DFT results

Neutral rhodium on the calcium site (Rh_Ca) (site 2 of 2) in Ca3CuRhO6 in C2/c (44-atom cell) was studied in PBEsol, where its mean outward relaxation of the nearest neighbours around the defect equals 0.014 Å and its largest displacement of a host atom equals 0.281 Å.
A neutral germanium vacancy (V_Ge) in Zr3GeN2 in P6_3/mmc (36-atom cell) was studied in r2SCAN, where its mean outward relaxation of the nearest neighbours around the defect equals -0.019 Å and its largest displacement of a host atom equals 0.061 Å.
The (11-20) surface of VNiGa in P63/mmc (4.1 Å film) was studied in r2SCAN, where its surface formation energy equals 1.79 J m⁻².
The (100) face of UIr2Si2 in P4/nmm (8.1 Å film) was studied in MACE-MPA-0 (machine-learned potential) (remark: not the ground state), where its surface formation energy equals 1.80 J m⁻².
Ir substituting for Pt (4-fold site) in Y2Pt3CuGe4 in C222 (1 in 9) was studied in LDA, where its DOS within ~0.4 eV of EF equals 0.458 states/eV per atom.
The (100) surface of Pt7AlGe2 in I4/mmm (6.0 Å film) was studied in HSE06, where its calculated band-gap energy equals 0.00 eV.
Within PBEsol, the (001) face of MnFe2 in Fmmm (6.0 Å film) is found to have a nearest-neighbor distance averaged over all atoms of 2.371 Å, a slab thickness between the outermost nuclei of 3.857 Å and a minimum interatomic distance of 2.371 Å.
Within LDA, a 2D sheet of CoTeBr in C2/m (3 layers) is found to have a valence band maximum below the vacuum level of 5.10 eV.